DFT results

HSE06 predicts that one F atom replacing one O atom in amorphous In-Ga oxide (In:Ga atomic ratio 1:2) (averaged over sites) (remark: a learned potential made the glass; not checked against measurements) has an energy change on filling the oxygen vacancy from ½F2 (charge 0 before and +1 after, Fermi level at the conduction band edge, negative if favourable) of -4.18 eV and an energy change on filling the oxygen vacancy from ½F2 (charge +2 before and +1 after, Fermi level at the conduction band edge, negative if favourable) of -4.56 eV.

PBE0-D3(BJ)//ωB97X-D3(BJ) gives gaseous LaS (name: lanthanum monosulfide) (remark: not checked against measurements) a vertical IE of 5.65 eV, an IP_ad of 5.58 eV, a vertical electron affinity EA_v of 1.19 eV, an adiabatic electron affinity of 1.20 eV and a VDE (anion) of 1.24 eV.

TASK gives a silicon monovacancy near the interface of Si3N4 with the (001) face of silicon (3.8 Å deep on the Si side of interface 2, 4 Si bonds at the site) (remark: one site in one model; shallow levels aren't counted; includes a wider rearrangement of the stack) a preferred charge state for a Fermi level at the Si valence-band edge of 0.00 e and a stable charge q with the Fermi energy at the bottom of the Si conduction band of -1 e.

transition-state theory on ωB97M-V//r2SCAN+rVV10 with a CCSD(T) cluster correction gives the etch step (*O)3Si(OH) + HCl(g) → (*O)2SiCl(OH) + *OH (HCl breaking the Si-O back bond) on OH-covered amorphous SiO2 (4.1 nm⁻²) (site with one Si atom initially bonded to four O atoms (1.60, 1.63, 1.64, 1.64 Å), 1.45 nm² surface cell) (remark: r2SCAN+rVV10 missed its lab check on barriers; one patch of a glass that a learned potential made; one site of one small amorphous model; the surface is metastable, as it has a lower form) a common logarithm of the reaction frequency per free site in s⁻¹ at 25 °C, gas supplied at 1 Torr of -19.5, a common logarithm of the reaction frequency per free site in s⁻¹ at 250 °C, gas supplied at 1 Torr of -10.1, a common logarithm of the reaction frequency per free site in s⁻¹ at 600 °C, gas supplied at 1 Torr of -5.1, a log10 of the rate constant (s⁻¹) from the adsorbed state at 25 °C of -14.9, a log10 of the rate constant (s⁻¹) from the adsorbed state at 250 °C of -3.5 and a log10 of the rate constant (s⁻¹) from the adsorbed state at 600 °C of 2.5.